When the first transition state in the aqueous oxidation of the Si-Si bond of Si(OH)-Si at a corner of a ten-atom cage cut from silicon and capped with H, as on a (111) face (a cluster model of silicon) by peracetic acid with HF (3 further explicit waters, etchant at 1 mol/L, its parts already together, multistep oxidation; at this point: Si-O forms and 2 H transfers) is calculated with ωB97M-V/SMD//B3LYP-D4, the Wiberg bond index of the Si–Si bond to the leaving group is 0.81, the central Si atomic charge (IAO) is 0.67 e, the q$_{IAO}$(leaving Si) is 0.06 e and the bond order (Wiberg) of the nascent Si–O bond is 0.29.
We ran ωB97M-V/SMD//B3LYP-D4 on the first transition state in the aqueous cleavage of the Si-Si bond of SiF2-Si on an edge of a ten-atom cage cut from silicon and capped with H, as on a (100) face (a cluster model of silicon) by HF2⁻ with NH4⁺ (3 further explicit waters, etchant at 1 mol/L, its parts already together, associative path; at this point: Si-F forms) and found that its Wiberg bond index of the Si–Si bond to the leaving group is 0.93, its central Si atomic charge (IAO) is 1.19 e, its q$_{IAO}$(leaving Si) is -0.02 e and its bond order (Wiberg) of the nascent Si–F bond is 0.15.
When the intermediate in the aqueous cleavage of the Si-Si bond of Si(SiH3)3-SiH3 (a cluster model of silicon) by acid hydrolysis with H3O⁺ (3 further explicit waters, etchant at 1 mol/L, dissociative path; at this point: with the bond broken and nothing in its place) is calculated with ωB97M-V/SMD//B3LYP-D4, the Wiberg bond index of the Si–Si bond to the leaving group is 0.18, the central Si atomic charge (IAO) is 0.17 e and the q$_{IAO}$(leaving Si) is 0.80 e.
We ran ωB97M-V/SMD//B3LYP-D4 on the second transition state in the aqueous cleavage of the Si-Si bond of SiF-Si at a corner of a ten-atom cage cut from silicon and capped with H, as on a (111) face (a cluster model of silicon) by water (helped by H3PO4) (3 further explicit waters, etchant at 1 mol/L, associative path; at this point: Si-Si breaks and 2 H transfers) and found that its Wiberg bond index of the Si–Si bond to the leaving group is 0.11, its central Si atomic charge (IAO) is 1.08 e and its q$_{IAO}$(leaving Si) is -0.33 e.